Calculated properties

MoSSe (P63mc) by PBE+D3(BJ) => m$_e$* 0.55 m_0
LuTaO4 (P-4m2) by DFT-LDA (remark: doubtful) => m$_e$* 0.62 m_0
B3 AgBr by DFT-LDA => m$_e$* 0.18 m_0; vs experiment: AgBr (Fm-3m): electron mass 0.29 m_e
Al2PAs (R3m) by WC => m$_e$* 0.31 m_0
Mg3Zn3S5Se (P3m1), -2.25% uniaxial strain along [11-20], other dimensions held by LAK => m$_e$* 0.26 m_0
ordered GaTe$_{0.5}$Se$_{0.5}$, 2D sheet by DFT-LDA => m$_e$* 0.15 m_0
WMoSe$_2$Te$_2$ (P$\bar{6}$m2), +2.25% strain along [1$\bar{1}$00], no Poisson relaxation by PBE+rVV10L => m$_e$* 0.48 m_0
Pb$_2$HfTiO$_6$ (Pmm2), -1.6% equibiaxial strain in (001) by MS2 => m$_e$* 0.32 m_0
MgCd$_2$Zn$_3$O$_6$ (P3m1), +1% equibiaxial strain in (0001) by DFT-LDA (remark: doubtful: the gap is so narrow that the bands may be inverted) => m$_e$* 0.11 m_0
Ga3Al3As5Sb (Cm), +2% biaxial strain in the (001) plane by mBJ => m$_e$* 0.16 m_0
Sn$_2$GeSiO$_8$ (Cmmm), -3% strain along [010], no Poisson relaxation by DFT (PBEsol) => m$_e$* 0.24 m_0
La$_2$Ti$_2$O$_7$ pyrochlore, +3% equibiaxial strain in (001) by r2SCAN meta-GGA => m$_e$* 0.94 m_0
ordered W$_{0.75}$Mo$_{0.25}$Se$_2$ (P$\bar{6}$m2), +0.5% equibiaxial strain in (0001) by DFT (PBEsol) => m$_e$* 0.49 m_0
Ga$_2$Al$_3$P$_2$As$_3$ (Cm) by r2SCAN meta-GGA (remark: doubtful) => m$_e$* 0.34 m_0
inverse spinel MgGa$_2$O$_4$ (Imma) by r2SCAN meta-GGA => m$_e$* 0.28 m_0
Ta$_2$O$_5$ (Pbam), +2.4% equibiaxial strain in (010) by r2SCAN meta-GGA => m$_e$* 0.70 m_0
ordered ZnCl$_{1.5}$Br$_{0.5}$ (P3m1) by PBE+D3(BJ) => m$_e$* 0.34 m_0
orthorhombic GeS (Pnma), +2.4% biaxial strain in the (100) plane by rev-vdW-DF2 => m$_e$* 0.30 m_0
MgNi$_2$O$_3$ (P$\bar{3}$m1) by PBE+U => m$_e$* 0.32 m_0
K$_2$TaNbO$_6$ (R3m), at 6 GPa by DFT (PBEsol) => m$_e$* 0.38 m_0
PbTeO$_3$ (P2$_1$/m) by r2SCAN meta-GGA => m$_e$* 1.52 m_0
SnCl4 (P2/c) by PBE+D3(BJ) => m$_e$* 0.75 m_0
Ga$_7$Te$_{10}$ (R32), at 8 GPa by DFT-LDA => m$_e$* 0.29 m_0
Cd2Be2S3Se (Pmm2) by DFT-LDA => m$_e$* 0.20 m_0
InGaAl2S5O (P1), -3% biaxial strain in the (001) plane by r2SCAN meta-GGA (remark: doubtful) => m$_e$* 0.59 m_0
InGaAlP$_3$ (Imm2), +1% equibiaxial strain in (001) by DFT (PBE) => m$_e$* 0.12 m_0
ordered Si$_{0.5}$Ge$_{0.5}$ (P2$_1$/m), (001) plane strained biaxially by +2%, remaining dimensions unchanged by r2SCAN meta-GGA => m$_e$* 0.16 m_0
ordered In$_{0.25}$Ga$_{0.75}$Se (P3m1), +1% equibiaxial strain in (0001) by r²SCAN+rVV10 => m$_e$* 0.12 m_0
BiSBr, 2D sheet by DFT (PBE) => m$_e$* 0.16 m_0
AlGa$_2$N$_3$ (P$\bar{3}$m1), keeping the AlSc$_2$N$_3$ lattice by DFT-LDA => m$_e$* 0.22 m_0
ordered In₀.₅Ga₀.₅AlO₃ (R3, rhombohedral), -3.6% equibiaxial strain in (0001), other strain components zero by SCAN => m$_e$* 0.37 m_0
HAlO2, sheet, +2.4% uniaxial strain in its plane, at right angles to a shortest lattice vector by revPBE => m$_e$* 0.54 m_0